At the DFT-r2SCAN level, MgNiSi(100) surface [#129] (d$_{slab}$ = 3.8 Å) shows a γ$_{surf}$ of 1.3 J/m2. According to BLYP, TaNbSnO$_{6}$ [#8] has a conduction-band effective mass of 1.15 m0.